Calculated properties

1. an N dangling bond (backed by two Si) near the interface of nitrided SiO2 on Si(110), 0.3 Å into the amorphous SiO2 from interface 2, total charge 0, reaction: N• + H2 → N-H + H: RPBE (remark: one path at one site in one model; the released atom ends up bonded, not free; not checked against measurements) forward barrier 0.72 eV, reverse barrier 1.72 eV, reaction energy (final less initial state) -1.00 eV
2. C dangling bond (backed by three Si, a C adatom over a second-layer C) near the interface of nitrided SiO2 on the polar faces of 4H-SiC, 0.5 Å into the amorphous SiO2 from interface 1, the Si face, (0001), of 4H-SiC against nitrided SiO2, total charge 0, reaction: C• + H2 → C-H + H: LC-ωPBE (remark: one path at one site in one model; the same calculation in HSE06 missed its lab check) forward barrier 0.43 eV, reverse barrier 0.62 eV, reaction energy (final less initial state) -0.19 eV
3. a regular Si-O bond near the interface of amorphous SiO2 on amorphous InGaZnO4 (model 2), 2.1 Å into the amorphous SiO2 from interface 1, total charge 0, reaction: Si-O + HF → Si-F + H-O: r2SCAN+rVV10 (remark: one path at one site in one model; may include a change elsewhere in the stack; not checked against measurements) forward barrier 1.95 eV, reverse barrier 0.79 eV, reaction energy (final less initial state) 1.16 eV
4. •Si≡Si_2O defect in the near-interface region of HfO2/SiO2 on (001)-oriented Si (structural model 2), 0.5 Å into the Si from interface 1, the upper (001) face of Si against SiO2, total charge 0, reaction: Si• + H2 → Si-H + H: LC-ωPBE (remark: one path at one site in one model; the released atom ends up bonded, not free; the same calculation in HSE06 missed its lab check) forward barrier 1.16 eV, reverse barrier 2.26 eV, reaction energy (final less initial state) -1.10 eV
5. regular Si-O bond near the interface of SiO2 on Si0.75Ge0.25(001) strained to Si, 0.6 Å into the Si0.75Ge0.25 from interface 1, total charge 0, reaction: Si-O + H2O → Si-OH + H-O: HISS (remark: one path at one site in one model; not checked against measurements) forward barrier 1.71 eV